## KC2PO4N4H6 in No. 43
r2SCAN results
net magnetic moment: 0.00 μB/atom

## Y2LiSbO6 in No. 14
r2SCAN results
net magnetic moment: 0.00 μB/atom

## CrMg30CaO32 in No. 123
r2SCAN+U results
net magnetic moment: 0.06 μB/atom

## Al2PdNi3Hf2 in No. 224
r2SCAN results
net magnetic moment: 0.00 μB/atom

## RuMn2V5 in No. 123
r2SCAN results
net magnetic moment: 0.08 μB/atom

## ordered Mg0.75Zn0.25O in No. 31
r2SCAN results
net magnetic moment: 0.00 μB/atom

## FeMn4Sb4 in No. 12
r2SCAN results
net magnetic moment: 0.00 μB/atom

## Th2Si3S in No. 63
LDA results
net magnetic moment: 0.00 μB/atom

## Bi15RuLa32Sb16 in No. 221
r2SCAN+rVV10 results
net magnetic moment: 0.00 μB/atom

## Ti2MoReRh2C3 in P63mc
r2SCAN results
net magnetic moment: 0.00 μB/atom

## Ga4SrO7 in No. 176
r2SCAN results
net magnetic moment: 0.00 μB/atom

## Hf5Y4N10 in No. 10
LDA results
net magnetic moment: 0.00 μB/atom

## Zr3MgN in No. 221
r2SCAN results
net magnetic moment: 0.00 μB/atom

## AgPtO5As in No. 15
r2SCANh results
net magnetic moment: 0.00 μB/atom

## Tl2Zr2Hf2C3 in No. 164
r2SCAN results
net magnetic moment: 0.00 μB/atom

## SnIn2N2 in No. 194
r2SCAN results
net magnetic moment: 0.00 μB/atom